DFT results

DFT-PBEsol run on o-HfO₂ (space group No. 29), +1% biaxial strain in the (001) plane finished: directionally averaged hole effective mass (harmonic mean) = 1.861 m₀, ΔE vs. the undeformed cell = 3.025 meV per atom, average in-plane stress (σxx + σyy)/2 (tensile > 0) = 4.697 GPa
DFT (LDA) run on TlInAsI (space group No. 69) finished: formation energy per atom = -0.25 eV/atom
r²SCANh run on ordered WS₀.₇₅Se₁.₂₅ (space group No. 6), +1.2% shear strain between [010] and [001] finished: computed smallest direct gap = 1.806 eV
DFT-PBEsol run on InGaSeTe, freestanding sheet (remark: doubtful) finished: ionisation energy = 5.45 eV
DFT-PBEsol run on Gd₂CoTiO₆ (space group No. 225) finished: density of states at the Fermi level = 1.039 states/eV per atom, spin polarization near EF = -61.44 %, largest atomic spin magnetic moment = 6.719 μ_B
PET-OMAD-S (machine-learned potential) run on HfTa₅C₆ (space group No. 164) finished: incompressibility = 294 GPa
r²SCAN+rVV10 run on Nb₂WMoSe₈ (space group No. 44) (remark: doubtful: it includes the strain energy of another functional's geometry) finished: formation energy per atom = -0.79 eV/atom
DFT (LDA) run on cubic InP (space group No. 216), -3% uniaxial strain along [110] (remark: doubtful: the gap is so narrow that the bands may be crossed or inverted) finished: computed electronic band gap = 0.12 eV [measured: unstrained InP (sphalerite, F-43m): band gap 1.35 eV (at Γ)]
PET-MAD-S 1.6 (machine-learned potential) run on RbTi₂CP (space group No. 99) finished: elastic stiffness constant C44 = 6.04 GPa
GFN1-xTB (tight binding) run on NbWS2Se2 (space group P3m1) finished: mean atomic volume = 17.4 Å³/atom
PBE+U run on Li₅V₂O₆ (space group No. 9) finished: mean atomic volume = 9.4 Å³/atom
SevenNet-0 (machine-learned potential) run on Mg₂HfSnO₆ (space group No. 123) finished: formation energy per atom = -2.09 eV/atom